Simulation summary

Mg6SnAs in Amm2 | DFT-PBEsol | density of states N(E) averaged over approximately EF ± 0.4 eV: 0.369 states/eV per atom
α-PtO2 in P-3m1, atomically thin sheet, N = 4 layers | r2SCAN+D3(BJ) | conduction band minimum below the vacuum level: 5.56 eV
BeSiP2 in R3m | SevenNet-l3i5 (machine-learned potential) | atomic volume: 16.7 Å^3/atom
CdSiAs2 (11-20) in R3m, t_film = 4.1 Å | DFT-PBEsol | average nearest-neighbor distance: 2.365 angstrom | z_max − z_min of the slab's atomic positions: 3.152 angstrom | shortest nearest-neighbor distance: 2.286 angstrom
InAlNSb in P3m1, (11-20) surface, 5.8 Å film | SevenNet-l3i5 (machine-learned potential) | E_surf: 0.32 J/m^2
WPb2 in P6222, (0001) surface, 7.6 Å film | DFT-PBEsol | E_surf: 0.78 J/m^2
CuAlSiSe4 in I-4, neutral Cu on the Si site (Cu_Si), cell size N_atoms = 35 | DFT (r2SCAN) (remark: doubtful: the moment doesn't fit the electron count, so bands are partly filled on this k-mesh) | total spin magnetic moment of the cell: 1.25 μB | maximum local spin moment: 0.227 μB
Pb3SnTe4 in P4/mmm, Sb on the Pb site (Sb_Pb) (site 2 of 2), on 1 of 12 sublattice sites | DFT-PBEsol | energy of substitution: 1.08 eV
MgCdSSe (11-20) in P3m1, t_film = 16.7 Å | WC (remark: doubtful: it includes the strain energy of another functional's geometry) | E_surf: 0.41 J/m^2
BaSrF4 in R-3m, neutral Sr on the Ba site (Sr_Ba), relative to the pure elements, supercell of 24 atoms | SevenNet-l3i5+D3(BJ) (machine-learned potential) | E_f: -0.15 eV
LiNbS3 (11-20) in R-3, t_film = 6.1 Å | DFT (LDA) (remark: doubtful: it includes the strain energy of another functional's geometry) | E_surf: 0.54 J/m^2
zinc blende SiGe in F-43m | hybrid DFT (HSE06) | computed direct band gap: 2.184 eV
Co2AlSi2 in P-3m1, (10-10) surface, 10.2 Å film | DFT-PBE | E_vac − EF: 4.72 eV
zinc-blende CdS in F-43m | DFT (LDA) | electron band mass: 0.10 mₑ; vs experimental value: CdS (wurtzite, P63mc): electron mass = 0.205 m_e (single crystal, exciton magneto-absorption)
LaO (110) in Fm-3m, t_film = 5.4 Å | DFT-PBEsol | density of states N(E) averaged over approximately EF ± 0.2 eV: 0.823 states/eV per atom
PtHgSn (110) in F-43m, t_film = 4.5 Å | DFT-PBEsol | E_vac − EF: 4.56 eV
SnGeSeTe in Pmc2_1, atomically thin sheet, 1L nanosheet | rev-vdW-DF2 | computed electronic band gap: 0.84 eV
GaAlO3 in R-3, (0001) surface, 8.9 Å film | HSE06@PBE | ionization potential: 7.88 eV
Fe4CoPtNi2 in P4/mmm, B on the Ni site (B_Ni) (next to 8 Fe and 4 Pt), on 1 of 8 sublattice sites | SevenNet-0 (machine-learned potential) | energy of substitution: 2.12 eV
NiSi2 in Fm-3m, (111) surface, 12.5 Å film | LDA (VWN) | computed electronic band gap: 0.00 eV
ilmenite-type LiNbO3 in R-3, (0001) surface, 9.4 Å film | DFT-PBE | ionization potential: 6.94 eV
A15 Nb3Al in Pm-3n | DFT (LDA) | density of states N(E) averaged over approximately EF ± 0.4 eV: 1.277 states/eV per atom
Sb2S3 in C2/m, sheet, 2 layers | PBEsol+D3 | ionization potential: 5.75 eV
Ga2Al4P2SbAs3 in P1 | DFT (r2SCAN) | harmonic average of the effective mass of holes over crystal directions: 0.253 mₑ | E_mix (ref. GaAl2PAs2 and GaAl2PSb2, both Cm): 8.827 meV atom⁻¹
ThIr3B2 in P6/mmm, Fe on the Ir site (Fe_Ir), on 1 of 18 sublattice sites | DFT-PBEsol | density of states N(E) averaged over approximately EF ± 0.4 eV: 0.429 states/eV per atom
MgCuSn in F-43m | DFT (LDA) | density of states N(E) averaged over approximately EF ± 0.4 eV: 0.324 states/eV per atom
PtCu2 (110) in Immm, t_film = 10.9 Å | DFT-PBE | density of states N(E) averaged over approximately EF ± 0.2 eV: 0.417 states/eV per atom
alpha-AgF2 in Pbca | r2SCAN+rVV10 | density of states N(E) averaged over approximately EF ± 0.4 eV: 0.506 states/eV per atom
TiBiScRuO6 in R3 | SevenNet-l3i5 (machine-learned potential) | single-crystal elastic constant C44: 33.44 GPa | maximum phonon frequency at Γ (simulation cell): 571.6 1/cm | E_mix (ref. TiBiSc2O6 and TiBiRu2O6, both R3): 19.80 meV atom⁻¹ | Poisson's ratio from the Hill-averaged bulk and shear moduli: 0.398 | aggregate compressional wave velocity VP: 5.245 km/s | transverse acoustic velocity vT in polycrystalline form: 2.156 km/s
Cs2RbI3 (110) in I4/mmm, t_film = 15.1 Å | DFT-PBEsol | average nearest-neighbor distance: 3.691 angstrom | z_max − z_min of the slab's atomic positions: 11.41 angstrom | shortest nearest-neighbor distance: 3.607 angstrom
Zr3NbW2N6 in Cm | DFT (r2SCAN) | atomic volume: 11.5 Å^3/atom
Fe3MnPtNi (110) in P4mm, t_film = 5.4 Å | DFT (LDA) (remark: doubtful: it includes the strain energy of another functional's geometry) | E_surf: 3.56 J/m^2